crystal; space group; system; experimental value; functional; remark; result
hexagonal TiB2; -; -; formation enthalpy = -328 kJ/mol (298 K, calorimetry); DFT-HSE06; doubtful: it includes the strain energy of another functional's geometry; E_f -1.16 eV/atom
InBSb2; P-4m2; +1.6% axial strain in the [001] direction; -; DFT-PBEsol; -; "cell parameter a 4.031 angstrom; lattice constant c 6.271 angstrom; ρ 6.017 g/cm3; mean nearest-neighbour (NN) spacing 2.466 angstrom; distance from indium to the closest atom in its first coordination shell 2.769 angstrom; longest In–neighbour distance in the first coordination sphere 2.769 angstrom"
ScRu2Ga; Fm-3m; -; -; DFT-HSE06; -; calculated E_g 0.00 eV
Ti3GeO8; C2/m; -; -; DFT-r2SCAN; -; "cell parameter a 9.094 angstrom; b 5.881 angstrom; lattice constant c 4.550 angstrom; ρ 4.698 g/cm3; mean nearest-neighbour (NN) spacing 1.914 angstrom; angle β between the conventional lattice vectors a and c 90.15 degrees"
Ba4CaS5; I4/mmm; -; -; DFT-r2SCAN; -; "ρ 3.965 g/cm3; mean nearest-neighbour (NN) spacing 3.047 angstrom; cell parameter a 4.473 angstrom; lattice constant c 31.38 angstrom; average of the 6 shortest interatomic distances from the S site 3.155 angstrom"
Ca2Pd3Ga; R-3m; -; -; MACE-MPA-0 (machine-learned potential); -; "polycrystalline shear modulus in the Voigt-Reuss-Hill approximation 34.83 GPa; Young's modulus (Voigt–Reuss–Hill average) 91.14 GPa; single-crystal elastic constant C11 134.9 GPa; single-crystal elastic constant C12 46.74 GPa; single-crystal elastic constant C13 50.25 GPa; single-crystal elastic constant C33 150.4 GPa"
Al5As2Sb3; I-4m2; +2% biaxial strain in the (001) plane, other dimensions held; -; DFT-PBEsol; -; "ΔE vs. the undeformed cell 8.430 meV atom⁻¹; mean in-plane stress (negative in compression) 2.474 GPa"
HP1-SiS2; P21/c; +0.8% uniaxial strain along [010]; -; HSE06+BSE; -; "binding energy of the lowest zero-momentum exciton 0.707 eV; n at 589 nm including e–h interaction 2.318"
NbVO5; Pmn21; -; -; r2SCAN+rVV10; doubtful: it includes the strain energy of another functional's geometry; energy of mixing ΔE_mix (reference states: V2O5 and Nb2O5, both in space group Pmmn) 19.04 meV atom⁻¹
Zr2LiAu; P4/mmm; -; -; DFT-HSE06; doubtful: it includes the strain energy of another functional's geometry; E_f -0.13 eV/atom
MgCN2; P63/mmc; +1.5% shear strain between [1-100] and [11-20]; -; DFT-PBEsol; -; "wavenumber of the lowest-lying optical phonon at the Brillouin zone centre (negative if imaginary) 30.17 cm-1; mean phonon thermal conductivity κ_ph at a temperature of 300 K 18.79 W/mK; basal-plane (⊥ c) lattice thermal conductivity at T = 300 K 19.48 W/mK; isotopically pure lattice thermal conductivity κ_pure at 300 K, averaged over x, y and z 19.26 W/mK"
Ba2Ag3Ga; Pmm2; -; -; HSE12; -; wavenumber of the lowest-lying optical phonon at the Brillouin zone centre (negative if imaginary) 57.29 cm-1
SrZnOTe; P63mc; -; -; AM05; -; static k value 12.1
Cs2KRbCa4Sb4; I4mm; -; -; SCAN+rVV10; doubtful; hole conductivity effective mass (directional harmonic mean) 1.092 m0
NaAlSe2; R3m; -; -; DFT (LDA); -; E_f -1.02 eV/atom
Na2LiMoF6; Fm-3m; -; -; HISS; -; magnetic moment per atom 0.30 Bohr magnetons per atom
Hf2ZnN; P63/mmc; at a pressure of 6 GPa; -; DFT-PBEsol; -; D(E) averaged from about 0.2 eV below to about 0.2 eV above E_F 0.412 states/eV per atom
ZrTe; P-6m2; +0.8% biaxial strain in the (10-10) plane; -; DFT-HSE06; -; "ΔE vs. the undeformed cell 1.727 meV atom⁻¹; mean in-plane stress (negative in compression) 1.480 GPa"
Hf2RhCu3; P4mm; -; -; r2SCAN+rVV10; -; D(E) averaged from about 0.2 eV below to about 0.2 eV above E_F 0.460 states/eV per atom
CaPtAl3; I4mm; -; -; DFT-PBEsol; -; V/N 19.4 Å³ per atom
FeSi4; Fmmm; -; -; DFT-r2SCAN; -; D(E) averaged from about 0.4 eV below to about 0.4 eV above E_F 0.332 states/eV per atom
Al6PAs5; P-4m2; at a pressure of 3 GPa; -; DFT-r2SCAN; -; V/N 21.7 Å³ per atom
β-cristobalite SiO2; I-42d; ε_biax = +3% in the (110) plane; -; DFT-PBEsol; -; "ΔE vs. the undeformed cell 6.878 meV atom⁻¹; mean in-plane stress (negative in compression) 2.355 GPa"
SrAg2PbCl6; R-3; +1.5% uniaxial deformation along [1-100], cell otherwise fixed; -; DFT-PBEsol; -; "ΔE vs. the undeformed cell 0.659 meV atom⁻¹; uniaxial stress (tension positive) 0.500 GPa"